DFT results

## Ca5TeSe4 (space group I4/m), (001)-oriented surface, Ca5TeSe4 termination above Ca5TeSe4, from the bulk band edges
HSE06 hybrid DFT results
electron affinity: 2.34 eV

## Cu3PSe2S2 (space group Pmn21), (100)-oriented surface, CuPSe2 termination above S, from the bulk band edges
HSE06 hybrid DFT results
electron affinity: 4.40 eV

## RbSc3F10 (space group Pmma), (001) surface, ending in half a plane of Sc over Rb, from the bulk band edges
r2SCAN meta-GGA results
electron affinity: 2.45 eV

## RuSi2 (space group Cmce), (001)-oriented surface, half a plane of Si termination above Ru, from the bulk band edges
r2SCAN meta-GGA results
electron affinity: 3.57 eV

## K5AuP2 (space group P63/mmc), (10-10)-oriented surface, half a plane of K termination above K3AuP2, from the bulk band edges
r2SCAN+rVV10 results
electron affinity: 0.98 eV

## Ba2Ca(HPO4)2(H2PO4)2 (space group P21/c), (010)-oriented surface, H termination above O, O, PO and H, from the bulk band edges
HSE06 hybrid DFT results
electron affinity: 0.77 eV

## hexagonal perovskite Ba3CaRu2O9, (10-10)-oriented surface, 2 Ba (out of Ba2Ru2) termination above 2 O, 2 O, 2 Ru (out of Ba2Ru2) and 4 O, from the bulk band edges
HSE06 hybrid DFT results
electron affinity: 1.72 eV

## KSm(SO4)2·H2O (space group P21/c), (100)-oriented surface, O (out of OH) termination above O (out of SO), S (out of SO), O, H (out of OH) and O, from the bulk band edges
HSE06 hybrid DFT results
remark: 4f levels left out
electron affinity: 2.28 eV

## Rb3BAs2 (space group C2/c), (001)-oriented surface, Rb termination above As, from the bulk band edges
r2SCAN+rVV10 results
electron affinity: 0.56 eV

## CrH16C8O2Br2 (space group P-1), (011)-oriented surface, H termination above 2 H, C, HC (out of H2C), HC, half a plane of H, C, H, O, H (out of H2C) and Br, from the bulk band edges
r2SCAN+rVV10 results
electron affinity: 1.00 eV

## BaMg5Bi4 (space group P-3m1), (10-12)-oriented surface, Mg termination above Mg and Bi, from the bulk band edges
r2SCAN+rVV10 results
electron affinity: 3.17 eV

## Sr4AlRuO8 (space group Cmmm), (010)-oriented surface, 2 O termination above 2 Sr, from the bulk band edges
r2SCAN meta-GGA results
electron affinity: 2.25 eV

## MgGaO(BO3) (space group Pnma), (102) surface, ending in MgGa over MgGaO8, from the bulk band edges
HSE06 hybrid DFT results
electron affinity: 2.63 eV

## α-Si3N4 (space group P31c), (0001) surface, ending in 3 N over 3 Si, from the bulk band edges
r2SCAN meta-GGA results
electron affinity: 1.83 eV
measured: Si3N4 (amorphous): electron affinity = 2.1 eV

## Ba3(BO3)P (space group P63/mmc), (0001)-oriented surface, half a plane of P termination above Ba, from the bulk band edges
r2SCAN meta-GGA results
electron affinity: 2.53 eV

## Cs2PaF7 (space group C2/c), (20-1)-oriented surface, F termination above F, from the bulk band edges
HSE06 hybrid DFT results
electron affinity: 3.42 eV

## KMo2O2Cl7 (space group C2/c), (010)-oriented surface, Cl (out of KCl3) termination above O2Cl2, 2 Mo, 2 Cl, KCl2 (out of KCl3) and KCl3, from the bulk band edges
r2SCAN+U+rVV10 results
electron affinity: 5.02 eV

## Cs2ZnBr4 (space group Pnma), (001)-oriented surface, Cs termination above 2 Br, from the bulk band edges
HSE06 hybrid DFT results
electron affinity: 1.48 eV

## AgCd2InS4 (space group I-42m), (001)-oriented surface, half a plane of Cd termination above 2 S, from the bulk band edges
HSE06 hybrid DFT results
electron affinity: 4.21 eV

## TaRuSb (space group F-43m), (100) surface, ending in half a plane of Ru over TaSb, from the bulk band edges
HSE06 hybrid DFT results
electron affinity: 3.28 eV

## AgTeO2(NO3) (space group Pbcn), (120)-oriented surface, half a plane of Ag2O4 termination above O, O, Te, O, N, N, O, Te, O, O, Ag2O4 and O, from the bulk band edges
r2SCAN meta-GGA results
electron affinity: 3.67 eV

## Cu2CdGeTeSe3 (space group Cm), (20-1)-oriented surface, Te termination above 2 Cu, from the bulk band edges
HSE06 hybrid DFT results
electron affinity: 5.04 eV

## BaAgAsS3 (space group C2/m), (11-1)-oriented surface, half a plane of S termination above As, from the bulk band edges
HSE06 hybrid DFT results
electron affinity: 4.28 eV

## monoclinic Cu2GeS3 (space group Cc), (010) surface, ending in half a plane of Cu2S2 over CuGeS2, from the bulk band edges
r2SCAN meta-GGA results
electron affinity: 4.71 eV